AsGa2N (space group Cm), (001) biaxial strain, ε = +1% / vdW-DF-cx / volume 17.3 Å^3/atom
ordered ZnSe0.5S0.5 (space group P-4m2), (001) biaxial strain, ε = -1% / GGA-PBE / volume 21.6 Å^3/atom
MgO6Zn5 (space group Cm), [100] axis strained uniaxially by -2.4% / GGA-PBE / volume 12.2 Å^3/atom
MoSi4Zr3 (space group Pm) / PET-OMat-S (machine-learned potential) / volume 16.8 Å^3/atom